Simulation summary

| compound | space group | functional | D_calc [g/cm^3] | energy above the lowest-energy combination of other phases [meV per atom] | atomization energy per atom [eV per atom] |
|---|---|---|---|---|---|
| PoCl4 | I4_1/amd | r2SCAN+rVV10 | 4.58 | 53 | 2.40 |